Computed values

* W diffusion along the Σ19 (116)[1-10] symmetric tilt grain boundary in bcc Mo: r2SCAN (remark: this method missed its lab check; may depend on the cell's width) migration barrier of the pair of substitutional W and a vacancy on Mo sites (along [1-10]) 1.23 eV